First-principles data

Q: What does r²SCAN+rVV10 give for amorphous Ge–Si–S (39 at.% Ge, 11 at.% Si and 50 at.% S) (remark: a learned potential made the glass)?
A: The constant-volume specific heat (harmonic approximation, 500 K) is 0.501 kJ/(kg K) and the constant-volume specific heat (harmonic approximation, 600 K) is 0.508 kJ/(kg K).

Q: What does r²SCAN+rVV10 give for amorphous Ga–Ge–Te–Se (18 at.% Ga, 35 at.% Ge, 26 at.% Te and 21 at.% Se) (remark: a learned potential made the glass)?
A: The constant-volume specific heat (harmonic approximation, 100 K) is 0.205 kJ/(kg K), the constant-volume specific heat (harmonic approximation, 150 K) is 0.241 kJ/(kg K), the constant-volume specific heat (harmonic approximation, 200 K) is 0.258 kJ/(kg K), the constant-volume specific heat (harmonic approximation, 250 K) is 0.267 kJ/(kg K), the constant-volume specific heat (harmonic approximation, 300 K) is 0.272 kJ/(kg K) and the constant-volume specific heat (harmonic approximation, 400 K) is 0.277 kJ/(kg K).

Task: estimate the r²SCAN+rVV10 result for amorphous Hf-Al-La-Zr-O-N (cation ratio Hf:Al:La:Zr = 46:26:15:13, N/(N+O) = 0.34) (remark: a learned potential made the glass).
Answer: constant-volume specific heat (harmonic approximation, 500 K) 0.385 kJ/(kg K) and constant-volume specific heat (harmonic approximation, 600 K) 0.399 kJ/(kg K)

Q: What does r²SCAN+rVV10 give for amorphous Si51P26Y23 oxide (remark: a learned potential made the glass)?
A: The constant-volume specific heat (harmonic approximation, 500 K) is 0.804 kJ/(kg K) and the constant-volume specific heat (harmonic approximation, 600 K) is 0.852 kJ/(kg K).